formula; symmetry; system; functional; remark; ¹⁷O quadrupolar coupling constant C_Q [MHz]; atomic spin population (Voronoi partitioning) [electrons]
monoclinic hafnium dioxide; P2_1/c; carbon atom occupying an oxygen lattice site next to a sulfur atom occupying an oxygen lattice site, charge -1, spin 1/2, on the O site with 4 Hf at a mean 2.20 Å and the O site with 3 Hf at a mean 2.08 Å, about C1 symmetry, nucleus: O with 3 Hf at 2.02 to 2.18 Å, 4.25 Å from the atom with the most spin; r2SCAN on HSE06 geometries; this charge is never the stable one; 0.50; 0.013